phonons alone in PBEsol, at 300 K predicts that V2GeC MAX phase has a mean free path of electrons at 300 K of 4.9 nm. phonons alone in PBEsol, at 300 K gives Zr2OsN2 (I4/mmm) a mean free path of electrons at 300 K of 4.5 nm. phonons alone in PBEsol, at 300 K predicts that LaRu2GaGe (I4mm) has a mean free path of electrons at 300 K of 6.7 nm. phonons alone in PBEsol, at 300 K predicts that hafnium diantimonide (I4/mcm) has a mean free path of electrons at 300 K of 15.9 nm. phonons alone in PBEsol, at 300 K predicts that CaRu2P2 (I4/mmm) has a mean free path of electrons at 300 K of 11.7 nm. phonons alone in PBEsol, at 300 K predicts that BaAgSn3 (I4mm) has a mean free path of electrons at 300 K of 12.1 nm. phonons alone in PBEsol, at 300 K predicts that fluorite-type lutetium dihydride (Fm-3m) has a mean free path of electrons at 300 K of 12.0 nm. phonons alone in PBEsol, at 300 K predicts that LiYCu2P2 (P-3m1) has a mean free path of electrons at 300 K of 24.1 nm. phonons alone in PBEsol, at 300 K predicts that RhSn (P-62m) has a mean free path of electrons at 300 K of 25.5 nm. phonons alone in PBEsol, at 300 K gives LiMg3In2 (P-62m) a mean free path of electrons at 300 K of 9.2 nm. phonons alone in PBEsol, at 300 K gives LaCo2B2 (I4/mmm) a mean free path of electrons at 300 K of 7.4 nm. phonons alone in PBEsol, at 300 K predicts that HfNb3Ga2C2 (P3m1) has a mean free path of electrons at 300 K of 7.3 nm.